First-principles data

Formula	Symmetry	Functional	Density of states at the Fermi level with spin-orbit coupling [per eV per atom]	Cohesive energy with SOC [eV per atom]
La4PtCu3	Pmm2	r2SCAN	0.84	4.46